Simulation summary

| Crystal | Space group | Method | Volume per atom [Å³ per atom] |
|---|---|---|---|
| Ba2H2BrI | P4mm, tetragonal | HSEsol | 26.3 |
| W4VC5 | P-6m2 | r2SCAN+SOC | 10.2 |